{"compound": "dried amorphous SiO2, with strained, exposed Si and 1.4 free OH per nm²", "system": "surface O atom (bonded to Si, and to Ta of the adsorbate; 0.9 Å below the adsorbate-free surface's top heavy atom) beside intact adsorbed TaCl5, coverage 0.69 per nm²", "method": "r2SCAN ΔSCF on r2SCAN+rVV10 geometries", "remark": "its lab check passed, but had no case like this; one small patch, and a learned potential made the glass; the surface is metastable, as it has a lower form; at best metastable, as a reacted form is lower; a bond of the surface opens", "EB(O 1s) (adsorbate-free surface E_vac = 0, calibrated to one experimental line) [eV]": 536.00, "O 1s BE shift from the substrate signal [eV]": -2.17, "O 1s CLS in the initial-state approximation, relative to the substrate peak [eV]": -1.23, "final-state component of the O 1s CLS (referenced to the substrate line) [eV]": -0.94}